- free-standing (-111) slab of monoclinic (P21/c) ZrO<sub>2</sub> with 6 cation layers, clean film with 2 Lu on the Zr sublattice and 1 O vacancy per cell (A = 44 Å²), Lu in the cation layer nearest the vacuum: PBEsol on r2SCAN+rVV10 geometries (remark: not checked against measurements) E<sub>sol</sub>(Lu), bixbyite Lu<sub>2</sub>O<sub>3</sub> consumed, monoclinic ZrO<sub>2</sub> released -0.064 eV per Lu, change in E<sub>vac</sub>(dopant side) − E<sub>vac</sub>(far side) due to doping -0.77 eV
- free-standing (-111) slab of monoclinic (P21/c) Hf<sub>0.5</sub>Zr<sub>0.5</sub>O<sub>2</sub> with 6 cation layers, Hf and Zr in alternate planes, bare, 2 Lu on Hf sites and 1 O vacancy per 44 Å² cell, dopants in the second cation layer: one-shot HSE06 on r2SCAN+rVV10 orbitals and geometries (remark: not checked against measurements; includes a move of the O vacancy to the surface) E<sub>sol</sub>(Lu), bixbyite Lu<sub>2</sub>O<sub>3</sub> consumed, monoclinic HfO<sub>2</sub> released 0.181 eV per Lu